DFT results

Cu<sub>2</sub>HgSnSe<sub>3</sub>S in Cm, monoclinic, neutral V<sub>Se</sub>; r2SCAN; change of the net moment by a vacancy 0.00 μB